An O atom (bonded to 1 In and 2 Ga at 1.88 to 2.10 Å) in amorphous In-Ga-O with In:Ga = 1:5 (defect-free, quenched sample 3) was studied in HSE06 on r2SCAN geometries (remark: such values missed their lab check; a learned potential made the glass), where its ¹⁷O NMR quadrupolar coupling parameter C_Q equals 6.95 MHz. Within LAK on r2SCAN geometries, an O atom (bonded to 2 In and 1 Ga; 3.60 Å from the defect) at interstitial H (charge -1; as a hydroxyl; nearest metals Ga at 2.3 Å, Zn at 2.6 Å, Ga at 2.6 Å, In at 2.8 Å and In at 2.8 Å) in a-In–Ga–Zn–O with cation ratio In:Ga:Zn = 2:1:3 (remark: such values missed their lab check; a learned potential made the glass; metals trap two of the electrons, and in HSE06 such forms are almost never as stable as charge +1; includes a lasting rearrangement of the glass) is found to have a ¹⁷O NMR quadrupolar coupling parameter C_Q of 3.82 MHz. An O atom (bonded to 2 Ga and 1 Zn; 3.85 Å from the defect) at an O vacancy with one H 2.1 Å away (charge -1; as H on metal; the missing O was bonded to 3 Ga; the metals nearest to the vacant site are Ga at 1.5 Å, Ga at 1.6 Å, Ga at 2.1 Å, Ga at 3.2 Å and Zn at 3.3 Å) in amorphous Ga-Zn-O with Ga:Zn = 5:1 was studied in HSE06 on r2SCAN geometries (remark: such values missed their lab check; a learned potential made the glass; metals trap two of the electrons), where its ¹⁷O NMR quadrupolar coupling parameter C_Q equals -5.59 MHz. Within HSE06 on r2SCAN geometries, an O atom (bonded to 1 Ga and 3 Zn; 3.62 Å from the defect) at interstitial H (charge -1; as a hydroxyl; nearest metals Ga at 2.5 Å, Zn at 2.6 Å, Zn at 2.8 Å, Zn at 2.8 Å and Ga at 3.1 Å) in amorphous Ga-Zn-O with Ga:Zn = 1:1 (remark: such values missed their lab check; a learned potential made the glass; metals trap two of the electrons; includes a lasting rearrangement of the glass) is found to have a ¹⁷O NMR quadrupolar coupling parameter C_Q of 2.99 MHz. Within r2SCAN meta-GGA, an O atom (bonded to 3 Ga; to 1 In and 2 Ga without the defect; 2.79 Å from the defect) at interstitial H (charge -1; as a hydroxyl; nearest metals Ga at 2.3 Å, Ga at 2.5 Å, Ga at 2.5 Å, Ga at 2.6 Å and Ga at 2.7 Å) in a-In–Ga–Zn–O with cation ratio In:Ga:Zn = 1:4:1 (remark: such values missed their lab check; a learned potential made the glass; it may ionize in a larger cell; metals trap two of the electrons, and in HSE06 such forms are almost never as stable as charge +1) is found to have a ¹⁷O NMR quadrupolar coupling parameter C_Q of 5.48 MHz and a η (EFG) of 0.65. Within HSE06 on r2SCAN geometries, an O atom (bonded to 1 Ga and 3 Zn at 1.84 to 2.15 Å) in amorphous Ga-Zn oxide (Ga:Zn = 1:5) (defect-free, quenched sample 4) (remark: such values missed their lab check; a learned potential made the glass) is found to have a ¹⁷O NMR quadrupolar coupling parameter C_Q of -2.83 MHz. Within LAK on r2SCAN geometries, an O atom (bonded to 1 In and 2 Ga; 3.36 Å from the defect) at an O vacancy holding one H (charge +1; as H on metal; the missing O was bonded to 3 In and 1 Ga; nearest metals In at 2.5 Å, In at 2.5 Å, In at 2.7 Å, Ga at 2.7 Å and In at 3.0 Å) in amorphous In-Ga-O with In:Ga = 1:1 (remark: such values missed their lab check; a learned potential made the glass; includes a lasting rearrangement of the glass) is found to have a ¹⁷O NMR quadrupolar coupling parameter C_Q of 4.37 MHz. Within HSE06 on r2SCAN geometries, an O atom (bonded to 4 Zn at 1.92 to 2.02 Å) in amorphous In-Zn-O with In:Zn = 1:5 (defect-free, quenched sample 5) (remark: such values missed their lab check; a learned potential made the glass) is found to have a ¹⁷O NMR quadrupolar coupling parameter C_Q of 1.57 MHz. An O atom (bonded to 2 Ga and 1 Zn; 2.85 Å from the defect) at an O vacancy holding one H (charge -1; as H on metal; the missing O was bonded to 3 Ga; nearest metals Ga at 1.7 Å, Ga at 1.8 Å, Ga at 2.2 Å, Zn at 2.9 Å and Ga at 3.1 Å) in amorphous Ga-Zn-O with Ga:Zn = 2:1 was studied in r2SCAN meta-GGA (remark: such values missed their lab check; a learned potential made the glass; metals trap two of the electrons; the sign means little, as η is near 1), where its ¹⁷O NMR quadrupolar coupling parameter C_Q equals 4.28 MHz and its η (EFG) equals 0.92. An O atom (bonded to 2 In and 1 Ga; 2.85 Å from the defect) at an O vacancy holding two H (charge +2; as one H on metal and a hydroxyl; the missing O was bonded to 3 In and 1 Zn; nearest metals In at 2.1 Å, In at 2.3 Å, Zn at 2.3 Å, In at 2.6 Å and Ga at 3.3 Å) in a-In–Ga–Zn–O with cation ratio In:Ga:Zn = 4:1:1 was studied in HSE06 on r2SCAN geometries (remark: such values missed their lab check; a learned potential made the glass), where its ¹⁷O NMR quadrupolar coupling parameter C_Q equals 3.29 MHz. An O atom (bonded to 1 In and 2 Ga; 3.83 Å from the defect) (the lower in coupling of 2 such) at interstitial H (charge +1; as a hydroxyl; nearest metals Ga at 2.5 Å, In at 2.6 Å, In at 2.6 Å, In at 2.8 Å and Zn at 3.2 Å) in a-In–Ga–Zn–O with cation ratio In:Ga:Zn = 2:3:1 was studied in LAK on r2SCAN geometries (remark: such values missed their lab check; a learned potential made the glass; includes a lasting rearrangement of the glass), where its ¹⁷O NMR quadrupolar coupling parameter C_Q equals 4.24 MHz. An O atom (bonded to 3 In and 1 Zn; 3.33 Å from the defect) at an O vacancy (charge +2; the missing O was bonded to 4 In; nearest metals In at 2.0 Å, In at 2.5 Å, In at 2.9 Å, In at 3.0 Å and Zn at 3.2 Å) in amorphous In-Zn-O with In:Zn = 5:1 was studied in r2SCAN meta-GGA (remark: such values missed their lab check; a learned potential made the glass; includes a lasting rearrangement of the glass; the sign means little, as η is near 1), where its ¹⁷O NMR quadrupolar coupling parameter C_Q equals 1.52 MHz and its η (EFG) equals 1.